First-principles data

[a collision-limit estimate on ωB97M-V//PBE0-D3(BJ)] gas-phase reaction Y(dmap)3 → Y(dmap)2 + dmap, dmap: 1-dimethylamino-2-propoxo (remark: not checked against measurements; the functionals disagree widely): log₁₀ of the upper-bound high-pressure-limit rate coefficient in s⁻¹ at 200 °C = -39.6, log₁₀ of the upper-bound high-pressure-limit rate coefficient in s⁻¹ at 300 °C = -29.0, log₁₀ of the upper-bound high-pressure-limit rate coefficient in s⁻¹ at 400 °C = -21.4